Simulation summary

gas-phase ligand-exchange reaction Co(CH2CHCH2)(CO)3 + SiH2Cl2 → CoCl(CO)3 + SiH2ClCH2CHCH2; transition-state theory with Eckart tunneling on ωB97M-V//ωB97X-D3(BJ) (remark: not checked against measurements; needs a change of spin, so may be far slower); log₁₀ k∞ at 100 °C (triplet PES, k∞ in cm³ molec⁻¹ s⁻¹) -28.9; log₁₀ k∞ at 200 °C (triplet PES, k∞ in cm³ molec⁻¹ s⁻¹) -25.6; log₁₀ k∞ at 300 °C (triplet PES, k∞ in cm³ molec⁻¹ s⁻¹) -23.4; log₁₀ k∞ at 400 °C (triplet PES, k∞ in cm³ molec⁻¹ s⁻¹) -21.9
the gas-phase ligand exchange HfI4 + SiH3N(CH3)2 → Hf(N(CH3)2)I3 + SiH3I; transition-state theory with Eckart tunneling on PW6B95-D3(BJ)//ωB97X-D3(BJ) (remark: not checked against measurements); log₁₀ of the rate coefficient in cm³ molecule⁻¹ s⁻¹ at 100 °C in the high-pressure limit -19.7; log₁₀ of the rate coefficient in cm³ molecule⁻¹ s⁻¹ at 200 °C in the high-pressure limit -18.8; log₁₀ of the rate coefficient in cm³ molecule⁻¹ s⁻¹ at 300 °C in the high-pressure limit -18.2; log₁₀ of the rate coefficient in cm³ molecule⁻¹ s⁻¹ at 400 °C in the high-pressure limit -17.8
gas-phase reaction Ru(EtCp)(dmpd) + C6H5OH → Ru(OC6H5)(dmpd) + EtCpH, second reactant: a molecular model of a phenolic hydroxyl; surface modeled: an oxidised carbon mask, or a resist; EtCpH: 1-ethylcyclopentadiene, dmpd: 2,4-dimethylpentadienyl; transition-state theory with Eckart tunneling on PW6B95-D3(BJ)//ωB97X-D3(BJ) (remark: not checked against measurements); log₁₀ of the rate coefficient in cm³ molecule⁻¹ s⁻¹ at 100 °C in the high-pressure limit -37.6; log₁₀ of the rate coefficient in cm³ molecule⁻¹ s⁻¹ at 200 °C in the high-pressure limit -33.1; log₁₀ of the rate coefficient in cm³ molecule⁻¹ s⁻¹ at 300 °C in the high-pressure limit -30.2; log₁₀ of the rate coefficient in cm³ molecule⁻¹ s⁻¹ at 400 °C in the high-pressure limit -28.2
vapor-phase abstraction reaction of SiHCl3 with hydrogen atoms producing SiHCl2 and HCl; transition-state theory with Eckart tunneling on CCSD(T)//ωB97X-D3(BJ) (remark: this method's rates of abstraction were about tenfold off measurements); log₁₀ of the rate coefficient in cm³ molecule⁻¹ s⁻¹ at 100 °C in the high-pressure limit -22.1; log₁₀ of the rate coefficient in cm³ molecule⁻¹ s⁻¹ at 200 °C in the high-pressure limit -19.7; log₁₀ of the rate coefficient in cm³ molecule⁻¹ s⁻¹ at 300 °C in the high-pressure limit -18.0; log₁₀ of the rate coefficient in cm³ molecule⁻¹ s⁻¹ at 400 °C in the high-pressure limit -16.9